{"formula": "WOCl2 adsorbed on Si-terminated tetragonal WSi2(112)", "xc": "rev-vdW-DF2", "remark": "some starts fell apart, so it may be short-lived", "closest W(ads)–Si(surf) contact [angstrom]": 2.48, "shortest W-W bond length at the adsorbate/surface interface [angstrom]": 3.07, "closest Cl(ads)–Si(surf) contact [angstrom]": 2.25, "closest O(ads)–Si(surf) contact [angstrom]": 1.67, "closest O(ads)–W(surf) contact [angstrom]": 2.33, "longest W-Cl bond length in the adsorbate [angstrom]": 2.56}